Calculated properties

formula  method  remark  result
TiO$_2$ (112) [I4$_1$/amd] covered by orthorhombic CuTe (001)  r2SCAN+rVV10 with HSE06 band edges  this method failed a lab check: a barrier's change between two metals on one substrate  electron barrier height 0.32 eV; hole barrier height 3.27 eV
monolayer Sb$_2$Te$_3$/graphite  r2SCAN+rVV10 with HSE06 band edges  this method failed a lab check: a barrier's change between two contacts, against spectra  electron barrier height 0.202 eV; hole barrier height 0.532 eV
ScRh$_3$/c-BN (001) stack  r2SCAN with HSE06 band edges  this method failed its lab check  electron barrier height 3.35 eV; hole barrier height 2.43 eV
Cr/Ge (001) stack  r2SCAN with HSE06 band edges  -  electron barrier height 0.70 eV; hole barrier height -0.04 eV
rhombohedral ZnTiO$_3$ (10$\bar{1}$4) covered by tetragonal Hf$_5$Te$_4$ (100)  r2SCAN+rVV10 with HSE06 band edges  this method failed a lab check: a barrier's change between two metals on one substrate  electron barrier height 0.59 eV; hole barrier height 4.17 eV
Pb (111)/PbWO$_4$ (001) (scheelite structure) interface  r2SCAN+rVV10 with HSE06 band edges  -  electron barrier height 0.76 eV
monolayer SnSe/W (100)  r2SCAN+rVV10 with HSE06 band edges  the sheet didn't stay whole; this method failed a lab check: a barrier's change between two contacts, against spectra  electron barrier height 0.779 eV; hole barrier height 0.767 eV
trigonal CaMg$_2$N$_2$ (10$\bar{1}$1) covered by hexagonal C (0001)  r2SCAN+rVV10 with HSE06 band edges  this method failed a lab check: a barrier's change between two metals on one substrate  electron barrier height 2.81 eV; hole barrier height 0.49 eV
monoclinic SrAl$_4$O$_7$ (100) covered by cubic YIr$_2$ (111)  r2SCAN+rVV10 with HSE06 band edges  this method failed a lab check: a barrier's change between two metals on one substrate  electron barrier height 1.94 eV; hole barrier height 3.66 eV
orthorhombic Si$_2$CN$_4$ (100) covered by tetragonal NbRu (101)  r2SCAN+rVV10 with HSE06 band edges  this method failed a lab check: a barrier's change between two metals on one substrate  electron barrier height 2.87 eV; hole barrier height 2.90 eV
WGe$_2$/GaAs (001) stack  r2SCAN with HSE06 band edges  this method failed a lab check: a barrier's change between two contacts on one III–V crystal; this method failed a lab check: a barrier's change between two nitrides or other such compounds on Si or Ge  electron barrier height 0.65 eV; hole barrier height 0.58 eV
Mo/SiGe (001) stack  r2SCAN with HSE06 band edges  -  electron barrier height 0.73 eV; hole barrier height 0.31 eV
VPd$_2$/ZnO (10$\bar{1}$0) stack  r2SCAN with HSE06 band edges  this method failed its lab check  electron barrier height 0.08 eV; hole barrier height 2.42 eV
Sn(100) on AlF3(11−20) (rhombohedral trifluoride structure)  r2SCAN+rVV10 with HSE06 band edges  -  electron barrier height 1.91 eV
YSn$_3$/Ge (110) stack  r2SCAN with HSE06 band edges  this method failed its lab check  electron barrier height 0.39 eV; hole barrier height 0.26 eV
I4/mmm WSi2(001) on Fd-3m MgAl2O4(110)  r2SCAN+rVV10 with HSE06 band edges  this method failed a lab check: a barrier's change between two metals on one substrate  electron barrier height 3.36 eV; hole barrier height 3.91 eV
Cu (111)/LiF (001) (rock salt structure) interface  r2SCAN+rVV10 with HSE06 band edges  -  electron barrier height 6.80 eV
P6/mmm TaB2(0001) on Cmce BaSiN2(010)  r2SCAN+rVV10 with HSE06 band edges  this method failed a lab check: a barrier's change between two metals on one substrate  electron barrier height 3.73 eV; hole barrier height 0.40 eV
tetragonal CsN$_3$ (110) covered by cubic ScPt$_3$ (100)  r2SCAN+rVV10 with HSE06 band edges  this method failed a lab check: a barrier's change between two metals on one substrate  electron barrier height 4.14 eV; hole barrier height 1.26 eV
amorphous Sc2Si2O7 on GaN  r2SCAN with hybrid band edges  a learned potential made the glass; this method failed a lab check: barrier for electrons  electron injection barrier 2.729 eV
interface between Au(001) and InP(001)  r²SCAN  an idealized interface; this method failed its lab check on Si and Ge  electron Schottky barrier height 0.35 eV; Φ$_{Bp}$ 0.68 eV
YCu2 on GaSb(001)  r2SCAN with HSE06 band edges  this method failed its lab check  electron barrier height 0.08 eV; hole barrier height 0.46 eV
a-Hf$_{0.6}$Sc$_{0.4}$O$_{1.8}$ on Si  r2SCAN with hybrid band edges  a learned potential made the glass; this method failed its lab check  electron injection barrier 1.491 eV; hole injection barrier 3.466 eV
YZn$_3$/6H-SiC (0001) stack  r2SCAN with HSE06 band edges  this method failed its lab check  electron barrier height 0.93 eV; hole barrier height 1.98 eV
TaPd$_3$/GaAs (001) stack  r2SCAN with HSE06 band edges  this method failed its lab check  electron barrier height 0.62 eV; hole barrier height 0.60 eV
orthorhombic perovskite GdGaO$_3$ (100) covered by tetragonal MnIr (112)  r2SCAN+rVV10 with HSE06 band edges  this method failed a lab check: a barrier's change between two metals on one substrate; 4f levels left out  electron barrier height 2.69 eV; hole barrier height 3.13 eV
B3 AlSb (110) covered by CsCl-type HoRh (100)  r2SCAN+rVV10 with HSE06 band edges  this method failed a lab check: a barrier's change between two metals on one substrate; 4f levels left out  electron barrier height 1.07 eV; hole barrier height 0.48 eV
Ru(0001) on ZnWO4(010) (wolframite structure)  r2SCAN+rVV10 with HSE06 band edges  -  electron barrier height 0.53 eV
tetragonal CdGeAs$_2$ (101) covered by bct In (101)  r2SCAN+rVV10 with HSE06 band edges  this method failed a lab check: a barrier's change between two metals on one substrate  electron barrier height 0.04 eV; hole barrier height 0.41 eV
monolayer ZrS$_3$/Ru (0001)  r2SCAN+rVV10 with HSE06 band edges  the sheet didn't stay whole; this method failed a lab check: a barrier's change between two contacts, against spectra  electron barrier height 0.302 eV; hole barrier height 1.722 eV
CrP2 on ZnO(000-1)  r2SCAN with HSE06 band edges  this method failed its lab check  electron barrier height 0.11 eV; hole barrier height 2.39 eV
Au$_5$Sn/3C-SiC (110) stack  r2SCAN with HSE06 band edges  this method failed its lab check  electron barrier height 0.38 eV; hole barrier height 1.84 eV